Simulation summary

* tungsten disilicide (WSi2) (space group I4/mmm), Sn diffusing by the vacancy mechanism, on the Si sublattice, in a pair with one Si vacancy: RPBE on r²SCAN geometries (remark: not checked against measurements; may not be converged with the cell's size) impurity–vacancy binding energy (positive if attractive) 0.50 eV
* zirconium nitride (ZrN) (space group Fm-3m), Co diffusing by the vacancy mechanism, on the N sublattice, in a pair with one N vacancy: r2SCAN (remark: not checked against measurements) impurity–vacancy binding energy (positive if attractive) 0.03 eV
* titanium trialuminide (TiAl3) (space group I4/mmm), Ni diffusing by the vacancy mechanism, on the Al sublattice, in a pair with one Al vacancy: optB86b-vdW on r²SCAN geometries (remark: not checked against measurements; the host rearranges differently round the pair and the lone vacancy) impurity–vacancy binding energy (positive if attractive) 0.35 eV
* hafnium nitride (HfN) (space group Fm-3m), Ru diffusing by the vacancy mechanism, on the N sublattice, in a pair with one N vacancy: optB86b-vdW on r²SCAN geometries (remark: not checked against measurements) impurity–vacancy binding energy (positive if attractive) 0.02 eV
* AlN2Ti (space group I41/amd), Au diffusing by the vacancy mechanism, ordered compound, not a random alloy, X_N–V_N pair (X = migrating atom): RPBE on r²SCAN geometries (remark: not checked against measurements) impurity–vacancy binding energy (positive if attractive) 1.06 eV
* tantalum carbide (TaC) (space group Fm-3m), Zn diffusing by the vacancy mechanism, on the C sublattice, in a pair with one C vacancy: optB86b-vdW on r²SCAN geometries (remark: not checked against measurements) impurity–vacancy binding energy (positive if attractive) 0.06 eV
* NiAl (space group Pm-3m), Pt migration by the vacancy mechanism, on Ni's site, paired with a vacancy of Ni: PBEsol on r²SCAN geometries (remark: not checked against measurements) impurity–vacancy binding energy (positive if attractive) 0.10 eV
* diniobium nitride (Nb2N) (space group P-31m), Ni diffusing by the vacancy mechanism, on the Nb sublattice, in a pair with one Nb vacancy: r2SCAN (remark: not checked against measurements) impurity–vacancy binding energy (positive if attractive) 0.41 eV
* titanium silicon carbide (Ti3SiC2) (space group P63/mmc), Co diffusing by the vacancy mechanism, on the Si sublattice, in a pair with one Si vacancy: r2SCAN (remark: not checked against measurements; the host rearranges differently round the pair and the lone vacancy) impurity–vacancy binding energy (positive if attractive) 0.10 eV
* titanium nitride (TiN) (space group Fm-3m), Cu diffusing by the vacancy mechanism, on the N sublattice, in a pair with one N vacancy: optB86b-vdW on r²SCAN geometries (remark: not checked against measurements) impurity–vacancy binding energy (positive if attractive) 0.02 eV
* tantalum hemicarbide (Ta2C) (space group P-3m1), W diffusing by the vacancy mechanism, on the Ta sublattice, in a pair with one Ta vacancy: optB86b-vdW on r²SCAN geometries (remark: not checked against measurements) impurity–vacancy binding energy (positive if attractive) 0.16 eV
* V2AlC (space group P63/mmc), Cu migration by the vacancy mechanism, on Al's site, paired with a vacancy of Al: PBEsol on r²SCAN geometries (remark: not checked against measurements) impurity–vacancy binding energy (positive if attractive) -0.10 eV
* scandium trialuminide (Al3Sc) (space group Pm-3m), Cr diffusing by the vacancy mechanism, on the Al sublattice, in a pair with one Al vacancy: optB86b-vdW on r²SCAN geometries (remark: not checked against measurements) impurity–vacancy binding energy (positive if attractive) -0.06 eV
* nickel monosilicide (NiSi) (space group Pnma), Co diffusing by the vacancy mechanism, Si-site species + V_Si pair, cell setting with b < a < c: optB86b-vdW on r²SCAN geometries (remark: not checked against measurements) impurity–vacancy binding energy (positive if attractive) -0.18 eV
* VN (space group P-6m2), Co migration by the vacancy mechanism, on V's site, paired with a vacancy of V: RPBE on r²SCAN geometries (remark: not checked against measurements) impurity–vacancy binding energy (positive if attractive) 0.18 eV
* ruthenium aluminide (RuAl) (space group Pm-3m), Cu diffusing by the vacancy mechanism, on the Al sublattice, in a pair with one Al vacancy: optB86b-vdW on r²SCAN geometries (remark: not checked against measurements; a structure wasn't relaxed in its final electronic state; the vacancy wasn't relaxed in its final electronic state) impurity–vacancy binding energy (positive if attractive) 0.19 eV